## gas-phase dissociation SnCl4(NHMe2) → SnCl3(NHMe2) + Cl
B2GP-PLYP-D3(BJ)//ωB97X-D3(BJ) results
remark: not checked against measurements
bond dissociation energy at 0 K: 3.31 eV